crystal & case & method & remark & result \\
\hline
Al$_{2}$O$_{3}$-covered GaN(0001) & Al atom (bonded to 4 O at 1.76 to 1.80 Å; 2.5 Å from the defect's centre; 1.6 Å into the amorphous Al2O3 from the interface at the N face (000-1) of GaN) at an N vacancy (charge +1; 0.9 Å into the GaN from the interface at the N face (000-1) of GaN) in a stack & PBEsol ΔSCF on HSE06 geometries & atoms' shifts narrowly missed their lab check; one small model of the interface; the glass has partly ordered; the frozen core made Al's shifts 12% off in test molecules & Al 2p binding energy shift relative to the average inside the defect-free amorphous Al$_{2}$O$_{3}$ 0.85 eV; initial-state term of the Al 2p XPS chemical shift, measured from the mean peak position within the amorphous Al$_{2}$O$_{3}$ layer of the model without the defect 0.95 eV; total minus initial-state Al 2p BE shift, both measured from the mean line inside the amorphous Al$_{2}$O$_{3}$ with the defect absent -0.10 eV \\
GaN & N$_{\mathrm{i}}$-Al$_{\mathrm{Ga}}$, charge +3, atom: Al with 5 N at 1.86 to 2.19 Å and 3 Ga at 2.68 Å, part of the defect & PBEsol ΔSCF on r2SCAN geometries & such values missed their lab check, which had only other elements & ΔE$_{B}$(Al 2p) relative to Al_Ga (q = 0) 1.58 eV \\
Al$_{2}$O$_{3}$ layer on the (001) surface of silicon & Al atom (bonded to 4 O at 1.72 to 1.90 Å; 3.2 Å from the defect's centre; 5.9 Å into the amorphous Al2O3 from the other interface) at an O vacancy (charge +2; 6.7 Å into the amorphous Al2O3 from the interface) in a stack & PBEsol ΔSCF on HSE06 geometries & atoms' shifts narrowly missed their lab check; one small model of the interface; includes a wider rearrangement of the stack; atoms move off their sites; a final state kept from drawing electrons into an empty level; the frozen core made Al's shifts 12% off in test molecules & ΔBE (Al 2p, same atom, with defect minus without) 1.15 eV; Al 2p core-level shift in the initial-state approximation, with respect to the same atom in the absence of the defect 1.24 eV; Al 2p chemical shift due to final-state effects, relative to the same atom in the defect-free system -0.09 eV \\
amorphous HfO$_{2}$ capacitor with Ti$_{3}$AlC(001) electrodes & Al atom (bonded to 8 Ti at 2.69 to 3.12 Å, 1 Hf at 2.79 Å and 1 La at 3.18 Å; bonded to the added La; in the electrode's outer plane) at La on Hf's site (2.7 Å into the amorphous HfO2 from the electrode's outer plane) in a stack & PBEsol ΔSCF on r2SCAN geometries & atoms' shifts narrowly missed their lab check; one small model of the interface; the stack's own moments are left out; the frozen core made Al's shifts 12% off in test molecules & ΔBE (Al 2p, same atom, with defect minus without) -0.05 eV; Al 2p core-level shift in the initial-state approximation, with respect to the same atom in the absence of the defect 0.00 eV; Al 2p chemical shift due to final-state effects, relative to the same atom in the defect-free system -0.05 eV \\